Simulation summary

With r2SCAN, we obtain for TmPt9Sb2 in P-3m1, #164 a mass density of 18.03 g/cm3, an E_compound − E_competing phases of 98 meV/atom and a D(E_F) of 0.32 per eV per atom.
Calculations on the TiTaFeCoAs2(0 1 0) surface in Pmn21, #31 (treated as non-magnetic) with PBEsol yield a WF of 4.00 eV.